Formula; Symmetry; Case; Theory; Remark; Result
KBS2; R-3c, no. 167; Cs atom occupying a K lattice site (Cs_K), substituted fraction x = 1/6; HSE06 hybrid DFT; -; "computed largest spacing between adjacent energy levels near the Fermi level 3.831 eV; computed highest occupied to lowest unoccupied eigenvalue gap 3.831 eV"
Bi2InSb3Te9; P3m1; -; PBE0; -; "computed largest spacing between adjacent energy levels near the Fermi level 0.953 eV; computed highest occupied to lowest unoccupied eigenvalue gap 0.953 eV"
Al4B3P3As4; R3m; neutral P-on-As antisite (site 4 of 4), 56-atom cell; HSE06 hybrid DFT; -; "computed largest spacing between adjacent energy levels near the Fermi level 1.226 eV; computed highest occupied to lowest unoccupied eigenvalue gap 1.226 eV"
CdK2Rb2P2; R-3m, no. 166; Ba atom occupying a Rb lattice site (Ba_Rb), substituted fraction x = 1/8; HSE06 hybrid DFT; doubtful: the cells may be in different spin or electronic states, so their differences needn't come from the stated change; computed largest spacing between adjacent energy levels near the Fermi level 1.007 eV